Computed values

Compound; Case; Functional; Remark; Result
Al(iPr-amd)(C2H5)2 adsorbed on Al-terminated θ-CuAl2(001); iPr-amd: N,N'-diisopropylacetamidinate; rev-vdW-DF2; -; "shortest C-Al distance (adsorbate C, surface Al) 2.16 angstrom; shortest N-Al distance (adsorbate N, surface Al) 2.00 angstrom; maximum Al-C bond length within the adsorbate 2.53 angstrom; d_max(C-C) within the adsorbate 1.54 angstrom; maximum Al-N bond length within the adsorbate 2.02 angstrom; maximum C-N bond length within the adsorbate 1.55 angstrom"
alpha-AlF₃(11-20); reaction Al* + 3 F* + Hacac(g) → Al vacancy + AlF2(acac)(g) + HF(g) at a top Al atom (originally bonded to 5 F), 1.39 nm² cell; HSE06-D3(BJ)//r2SCAN+rVV10; r2SCAN+rVV10 missed its lab check on which materials etch; overall reaction energy, normalized per atom removed 2.72 eV